fragmentation of an isolated MoBr(CO) molecule into MoBr⁻ and CO upon electron attachment by CCSD(T)//ωB97X-D3(BJ) (remark: not checked against measurements) => thermodynamic threshold (T = 0 K) 0.02 eV
amorphous In-Ga-Zn oxide (In:Ga:Zn = 5:1:3), 11 O atoms (those within 4 Å of the defect) at an O vacancy (charge 0; the missing O was bonded to 2 In, 1 Ga and 1 Zn; nearest metals Ga at 1.7 Å, Zn at 1.7 Å, In at 2.5 Å, In at 3.0 Å and Ga at 3.5 Å) by DFT (r2SCAN) (remark: not checked against measurements; a learned potential made the glass) => mean O 1s binding energy shift in the initial-state approximation, relative to the same atoms without the defect -0.15 eV
*Al(CH3CH(CH2)CH3)3Cl + *RhCl2 → *Al(CH3CH(CH2)CH3)2Cl + *Rh(CH3CH(CH2)CH3)Cl2 over RhAl(110) (Al/Rh-terminated) by rev-vdW-DF2 (remark: this method missed its lab check; a much lower path may exist; further bonds break past the saddle) => E_act vs. separately adsorbed reactants 1.21 eV
low-density a-InGaZnO4 (ρ = 5.24 g/cm³), O atom (bonded to 1 In and 2 Ga at 1.86 to 2.17 Å), pristine structure from quench run 8 by DFT (r2SCAN) (remark: such values missed their lab check; a learned potential made the glass) => ¹⁷O quadrupole coupling C_Q (eQV_zz/h) 5.56 MHz, EFG asymmetry parameter η 0.21
β-Ga2O3 (C2/m) with Ge on 8.33% of the Ga sites (3.2×10²¹ cm⁻³), periodic array of neutral dopants, site beside 4 O, at the undoped r2SCAN lattice, site symmetry m, no spin-orbit coupling by LAK on r2SCAN geometries (remark: not checked against measurements; another form is close in energy, and other methods may prefer it) => free electrons per dopant 1
amorphous In-Ga-Zn-O (In:Ga:Zn = 1:1:2), O atom (neighbours Ga at 1.83 Å (which has 4 O), Ga at 1.84 Å (4 O), In at 2.32 Å (5 O); 2.65 Å from the defect) at interstitial H (charge -1; as H on metal; nearest metals Zn at 1.7 Å, In at 1.9 Å, Zn at 3.2 Å, Ga at 3.3 Å and Ga at 3.3 Å) by HSE06 on r2SCAN geometries (remark: such values missed their lab check; a learned potential made the glass; usually not the lowest form at this charge) => ¹⁷O quadrupole coupling C_Q (eQV_zz/h) 5.01 MHz, EFG asymmetry parameter η 0.56
isolated neutral Mg–Mg atom pair, lowest-energy electronic solution found, classical scattering integral over the repulsive part of the pair potential, energy as ECM by scalar-relativistic CCSD(T) (remark: not checked against measurements) => elastic momentum-transfer cross section Qm at 100 eV 2.39 Å², elastic momentum-transfer cross section Qm at 300 eV 1.33 Å², elastic momentum-transfer cross section Qm at 1000 eV 0.534 Å², elastic momentum-transfer cross section Qm at 3000 eV 0.212 Å²
4H-CSi, interstitial H, M_tot = 1 μ_B at q = 0, M_tot = 0 μ_B at q = -1, metastable state at q = -1 by DD-r2SCAN + one-dimensional multiphonon theory with HSE06 coupling (remark: one charge is never the lowest (negative U); from an extrapolated curve; other routes probably dominate; such values missed their lab check badly, and real capture can be far faster) => direct multiphonon hole capture cross-section at 300 K, charge state -1 1.3e-19 cm²